optB88-vdW run on intermetallic Hf2RhAu3 (space group P4mm), neutral Rh antisite on the Au site (next to 5 Au and 5 Hf), 24 atoms per supercell, pure elements as reference (remark: doubtful: it includes the strain energy of another functional's geometry) finished: formation energy E_f = -0.61 eV
DFT-LDA run on Al2As3Ga2Sb (space group Cm), neutral missing Sb atom (site 1 of 2), 48 atoms per supercell, pure elements as reference (remark: doubtful: it includes the strain energy of another functional's geometry) finished: formation energy E_f = 2.49 eV
DFT (r2SCAN) run on Al2AsGa2P3 (space group P3m1), neutral missing Al atom (next to 4 P), 32 atoms per supercell, pure elements as reference finished: formation energy E_f = 5.10 eV
DFT (PBEsol) run on intermetallic RhCu2Al4 (space group Cmmm), neutral Cu antisite on the Rh site, 42 atoms per supercell, pure elements as reference finished: formation energy E_f = 2.00 eV
DFT (r2SCAN) run on tungsten titanium molybdenum telluride WTiMo2Te8 (space group P1), neutral Ti antisite on the Mo site (site 1 of 2), 24 atoms per supercell, pure elements as reference (remark: doubtful: it includes the strain energy of another functional's geometry) finished: formation energy E_f = -0.66 eV
DFT (r2SCAN) run on Hg6S2Se3Te (space group P-4m2), neutral missing S atom, 24 atoms per supercell, pure elements as reference finished: formation energy E_f = 1.00 eV
DFT (r2SCAN) run on Nb4Mn5Al (space group P4/mmm), neutral Nb-on-Al antisite, 40-atom cell, from the pure elements (remark: doubtful) finished: formation energy E_f = 0.64 eV
mBEEF run on Ag2O7P2 (space group C2/m), neutral missing O atom (site 3 of 3), 33 atoms per supercell, pure elements as reference (remark: doubtful: it includes the strain energy of another functional's geometry) finished: formation energy E_f = 2.66 eV
DFT (r2SCAN) run on CaGeIr2Si (space group I4mm), neutral missing Ir atom, 25 atoms per supercell, pure elements as reference finished: formation energy E_f = 2.07 eV
DFT (r2SCAN) run on CdS6Te2Zn7 (space group Cm), neutral interstitial Cd, 32 atoms per supercell, pure elements as reference finished: formation energy E_f = 3.14 eV
SevenNet-l3i5 (machine-learned potential) run on NbVFe2 (space group P4/mmm), neutral V vacancy, 32-atom cell, from the pure elements (remark: doubtful: it relaxed to a cell whose proportions differ from the given one's by over 8%) finished: formation energy E_f = 2.26 eV
hybrid DFT (HSE06) run on intermetallic Mg3WPt12 (space group P4/mmm), neutral missing Pt atom (site 2 of 5), 32 atoms per supercell, pure elements as reference (remark: doubtful: it includes the strain energy of another functional's geometry) finished: formation energy E_f = 1.87 eV
rVV10 run on hafnium titanium telluride HfTi4Te10 (space group P-3m1), neutral missing Te atom (site 5 of 5), 45 atoms per supercell, pure elements as reference finished: formation energy E_f = 2.01 eV
SevenNet-0 (machine-learned potential) run on Ag4As3Ba2Sb (space group P-4m2), neutral missing Ag atom (site 3 of 3), 30 atoms per supercell, pure elements as reference finished: formation energy E_f = -0.23 eV
DFT (r2SCAN) run on CdZn4Se4Te (space group Cm), neutral Se vacancy (site 1 of 4), 30-atom cell, from the pure elements finished: formation energy E_f = 3.36 eV
DFT (r2SCAN) run on intermetallic Fe4Pt3Ni5 (space group P4/mmm), neutral missing Pt atom (next to 8 Fe and 4 Ni), 48 atoms per supercell, pure elements as reference finished: formation energy E_f = 2.99 eV
DFT (PBEsol) run on Al7As5P2 (space group Imm2), neutral missing P atom, 28 atoms per supercell, pure elements as reference finished: formation energy E_f = 3.90 eV
PET-OMAD-S (machine-learned potential) run on yttrium zirconium tantalum nitride Y3Zr3TaN8 (space group R-3m), neutral Ta antisite on the Zr site, 30 atoms per supercell, pure elements as reference finished: formation energy E_f = 1.31 eV
hybrid DFT (HSE06) run on Pt5Se9Te (space group P1), neutral missing Pt atom (site 2 of 5), 30 atoms per supercell, pure elements as reference (remark: doubtful: it includes the strain energy of another functional's geometry) finished: formation energy E_f = 3.84 eV
rev-vdW-DF2 run on intermetallic Ca2MgPt4Al3 (space group P-4m2), neutral missing Pt atom (site 3 of 3), 40 atoms per supercell, pure elements as reference (remark: doubtful: it includes the strain energy of another functional's geometry) finished: formation energy E_f = 2.62 eV
hybrid DFT (HSE06) run on titanium platinum nickel germanide Ti3Pt2NiGe3 (space group P3m1), neutral missing Ge atom (next to 4 Pt), 36 atoms per supercell, pure elements as reference (remark: doubtful: it includes the strain energy of another functional's geometry) finished: formation energy E_f = 4.52 eV
r2SCAN+rVV10 run on Pb4SnS4Se (space group C2/m), neutral Sn interstitial, 30-atom cell, from the pure elements finished: formation energy E_f = 2.76 eV
PET-MAD-S 1.6 (machine-learned potential) run on scandium indium sulfide ScIn2S4 (space group Imma), neutral Cu interstitial, 28 atoms per supercell, pure elements as reference finished: formation energy E_f = 0.06 eV
DFT (PBEsol) run on yttrium platinum phosphide YPt3P (space group I4mm), neutral Y antisite on the Pt site (12-fold site), 25 atoms per supercell, pure elements as reference finished: formation energy E_f = 0.18 eV